Crystal	Case	Method	Shortest bond length between an N atom of the adsorbate and an Cu atom of the surface [Å]	Largest-magnitude change in C-N bond length on adsorption (signed) [Å]
NHMe2/Cu(111) (bare surface)	associative (non-dissociative) adsorption at 1.14 nm⁻²	r2SCAN+rVV10	2.12	0.020